Simulation summary

Experiment gives BaTiO3 (tetragonal, P4mm) a smallest direct gap of 3.05 eV (single crystal, 298 K, from k^2 extrapolation, optical absorption edge).
Task: estimate the DFT-HSE06 result for rhombohedral BaTiO3 [R3m].
Answer: theoretical minimum direct energy gap 4.553 eV

Task: estimate the r2SCAN+D3(BJ)-ATM result for rhombohedral Ca3 S8 Sn1 Sr3 [R-3m] (+3% [11-20] uniaxial strain).
Answer: theoretical minimum direct energy gap 1.420 eV

Q: What does HSE06+D3(BJ) give for SeO2 [Aea2]?
A: The theoretical minimum direct energy gap is 3.581 eV.

Task: estimate the evGW0@PBEsol result for tetragonal Al3 Ga1 Sb4 [P-4m2].
Answer: theoretical minimum direct energy gap 1.592 eV

Experimentally, Mg2 Si1 (antifluorite, Fm-3m) at ambient pressure has a smallest direct gap of 2.27 eV (E0 transition at k = 0, tentative assignment, electroreflectance).
Task: estimate the HSE12s result for cubic Mg2 Si1 [Fm-3m] (P = 6 GPa).
Answer: theoretical minimum direct energy gap 2.701 eV

Task: estimate the HISS result for TlLiMg3O4 [Cm].
Answer: theoretical minimum direct energy gap 4.567 eV

Q: What does HSE03 give for tetragonal Ag2 Cd1 Te4 Ti1 [I-42m]?
A: The theoretical minimum direct energy gap is 1.314 eV.

Measurements on CdO (rocksalt, Fm-3m) find a smallest direct gap of 2.3 eV (optical band gap).
Q: What does r2SCAN+rVV10 give for CdO [R3m] (remark: doubtful: the gap is so narrow that the bands may be crossed or inverted)?
A: The theoretical minimum direct energy gap is 0.045 eV.

Task: estimate the DD-RSH-CAM result for SbOF [P21].
Answer: theoretical minimum direct energy gap 5.558 eV

Q: What does DSH give for tetragonal Cu1 Ga1 Mg2 Se4 [I-42m]?
A: The theoretical minimum direct energy gap is 2.836 eV.

Task: estimate the DFT-HSE06 result for rhombohedral Bi1 Na2 O6 Ta1 [R3] (P = 8 GPa).
Answer: theoretical minimum direct energy gap 3.563 eV

Task: estimate the DFT-HSE06 result for VRhGe [F-43m].
Answer: theoretical minimum direct energy gap 1.849 eV, directionally averaged hole effective mass (harmonic mean) 0.950 m0, shear modulus (VRH average) 69.93 GPa, E_VRH 187.3 GPa, stiffness matrix element C11 262.8 GPa and stiffness matrix element C12 160.3 GPa

Task: estimate the DFT-HSE06 result for orthorhombic Al3 As1 Ga1 Sb3 [Pmm2] (+1.5% (100) biaxial strain).
Answer: theoretical minimum direct energy gap 1.114 eV, E(ε) − E(0) 4.869 meV atom⁻¹ and direction-averaged in-plane stress σip (positive for tension) 1.855 GPa

In the lab, unstrained InN (P63mc) shows a band gap of 0.7 eV (approximate).
Task: estimate the DFT-HSE06 result for hexagonal InN (shear strain of +3% between the [1-100] and [0001] directions).
Answer: theoretical minimum direct energy gap 0.640 eV

When unstrained Sb2O3 (orthorhombic, Pccn) is measured, the optical gap is 3.3 eV.
Q: What does evGW0@r2SCAN give for Sb2O3 [P21/c] (-2.4% biaxial strain in the (010) plane)?
A: The theoretical minimum direct energy gap is 3.682 eV.

Task: estimate the DD-r2SCANH result for rhombohedral Al3 N8 Sc4 Y1 [R3m].
Answer: theoretical minimum direct energy gap 2.498 eV

Task: estimate the DSH result for monoclinic Ac1 K2 Sb1 Se4 [P2/m] (with the lattice vectors of K2AcSbTe4).
Answer: theoretical minimum direct energy gap 2.188 eV

Q: What does PBE0 give for tetragonal Be1 Cd1 P4 Pb2 [I-4]?
A: The theoretical minimum direct energy gap is 1.081 eV.

Q: What does WC give for tetragonal Be1 S2 Zn1 [P-4m2]?
A: The theoretical minimum direct energy gap is 3.059 eV.

Q: What does GW (G0W0 from PBE) give for half-Heusler TiCoSb (+0.75% (001) biaxial strain)?
A: The theoretical minimum direct energy gap is 2.046 eV.

Q: What does DD-r2SCANH give for tetragonal Ag1 Al1 In4 Se8 [P-42m]?
A: The theoretical minimum direct energy gap is 1.812 eV.

Q: What does DFT-HSE06 give for monoclinic F6 Sr1 Te1 [C2/m]?
A: The theoretical minimum direct energy gap is 5.681 eV, the shear modulus (VRH average) is 15.63 GPa, the E_VRH is 39.25 GPa, the νH is 0.256, the longitudinal sound velocity vl (polycrystalline) is 3.972 km/s and the speed of sound (shear waves, polycrystal) is 2.276 km/s.

Task: estimate the PBE0 result for Mg2Zn2SeTe3 [P-4m2].
Answer: theoretical minimum direct energy gap 3.168 eV

Task: estimate the DSH result for tetragonal Al2 Bi1 P1 [I-42d].
Answer: theoretical minimum direct energy gap 1.448 eV